Calculated properties

wurtzite AlSb, v_Al; r2SCAN+rVV10 with HSE06 band edges; unpaired-electron count n_unp at a net charge of -1 2; unpaired-electron count n_unp at a net charge of -2 1; unpaired-electron count n_unp at a net charge of -3 0.00
BiNiO3 [P2_1/m], (110) slab, top layer O, then Bi2O and, on the other side, top layer O, then O and 2 Ni; r2SCAN+U; mean surface energy γ 0.95 J m-2; average isotropic surface stress (positive = tensile) 0.3 N/m
monoclinic HfO2 [P21/c], Al on Hf's site next to Lu on Hf's site; PBE0 (remark: the host may rearrange around Al_Hf–Lu_Hf(0)); (2-/0) defect level above the top of the valence band 1.66 eV
ordered Mg0.2Hg0.4Cd0.4Te [I-4m2], (100) slab, top layer MgHg2Cd2Te5, then MgHg2Cd2Te5; r2SCAN+rVV10; half the trace of the surface stress tensor (tensile positive) 0.3 N/m
Li3TiF6 [C2/c], (010) surface, ending in 3 Li over Li6F12; r2SCAN+U; outward relaxation of surface Li atoms relative to the slab center -0.46 Å
SrCr2(P2O7)2 [P-1], (-112) surface, ending in O over half a plane of O and O; r2SCAN+U; calculated energy gap at the surface 1.38 eV
GaAs, As_Ga-v_Ga associate; r2SCAN meta-GGA (remark: As_Ga–v_Ga can rearrange into a lower defect); (-/0) defect level above the top of the valence band 0.17 eV; (2-/-) defect level above the top of the valence band 0.96 eV
Ca0.25Sr0.75Rh2Ge2 [I4/mmm], disordered solid solution; r2SCAN meta-GGA; formation energy -0.85 eV atom⁻¹